Compound	Space group	Case	experiment	Theory	Remark	Result
Nb2MoO6(SeO3)(SeO4)	#5	-	-	HSE06+D3	-	calculated minimum direct band gap 4.22 eV; calculated density 4.27 g cm⁻³; energy above the convex hull of competing phases 55 meV atom⁻¹
ZnSnAs2P12	Pnma	interstitial H	-	the study of a defect (r2SCAN, against HSE06's band edges)	-	defect formation energy for a midgap Fermi level, minimized over the allowed atomic chemical potentials 1.59 eV; H⁺ interstitial formation energy at the valence band edge 0.77 eV
arsenopyrite-type rhodium diantimonide	-	-	density 8.85 g/cm³	DFT (PBEsol)	-	calculated density 8.85 g cm⁻³; density of states at the Fermi energy 0.03 per eV per atom
gallium oxychloride	#29	-	-	GLLB-SC	-	calculated difference between the direct and fundamental band gaps (GLLB-SC) 0.00 eV
Gd5Ni3	#2	-	-	r2SCAN meta-GGA	-	largest atomic magnetic moment 7.30 Bohr magnetons; J_s 2.41 T; modulus of the electron spin polarization P(E_F) 29 %; lowest energy among non-FM spin configurations, referenced to FM 11 meV per magnetic atom
CuBe2O2F	#194	-	-	r2SCAN meta-GGA	-	net magnetic moment μ 0.00 μB/atom
ReRh2Pt	#99	-	-	r2SCAN meta-GGA	-	calculated density 17.03 g cm⁻³; cohesive energy 6.14 eV per atom; density of states at the Fermi energy 0.936 per eV per atom
AlGaN:Si (Al content 81%, Si concentration 10^19.1 cm⁻³, T_growth = 1050 °C, Δμ(N) = −0.3 eV)	-	-	-	HSE (32% exact exchange) defect energies with charge neutrality	the most electrons that any dose of the donor gives	log₁₀ of the upper limit on doping in cm⁻³ 16.03